First-principles data

At the DFT (PBE) level, C substituting for N (next to 1 Si) in ZnSiN2 (R3m) (1 in 14) shows a total spin magnetic moment of the cell of 0.984 Bohr magnetons and a largest on-site spin moment of 0.199 Bohr magnetons.
At the SevenNet-l3i5+D3(BJ) (machine-learned potential) level, InScTe3 (Cm) (remark: without LO-TO splitting) shows an ω_max(Γ) of 230 cm⁻¹.